DFT-PBEsol run on HfZrNbN3 (P6_3mc, No. 186) finished: bulk elastic modulus = 292 GPa
DFT-HSE06 run on BaMg4Ge2Si (P4/mmm, No. 123) finished: bulk elastic modulus = 52 GPa